MnAg₂KBr₆ (space group P1, no. 1) by r²SCAN+U+rVV10 => electron density of states mass 7.8 m_e, effective density of conduction states at 300 K 5.4e+20 per cm³, distance to the next conduction band of its spin 3.30 eV, hole mass 2.0 m_e, hole density of states mass 5.3 m_e, effective density of valence states at 300 K 3.1e+20 per cm³
IrCo₃Sb₁₂ (space group R3̄, no. 148) by DFT (r2SCAN) => electron density of states mass 0.18 m_e, effective density of conduction states at 300 K 1.9e+18 per cm³, distance to the next conduction band 0.16 eV, hole mass 0.10 m_e, hole density of states mass 0.086 m_e, effective density of valence states at 300 K 6.3e+17 per cm³
PuGdO₄ (space group I4₁/amd, no. 141) by DFT (r2SCAN) => electron density of states mass 2.1 m_e, effective density of conduction states at 300 K 7.8e+19 per cm³, distance to the next conduction band of its spin 0.08 eV, distance to the conduction bottom of the other spin 1.35 eV, hole mass 1.3 m_e, hole density of states mass 0.81 m_e
Au₂Sr₆N₃Cl (space group P3̄m1, no. 164) by DFT (r2SCAN) => electron density of states mass 1.2 m_e, effective density of conduction states at 300 K 3.4e+19 per cm³, distance to the next conduction band 0.18 eV, hole mass 18 m_e, hole density of states mass 28 m_e, effective density of valence states at 300 K 3.6e+21 per cm³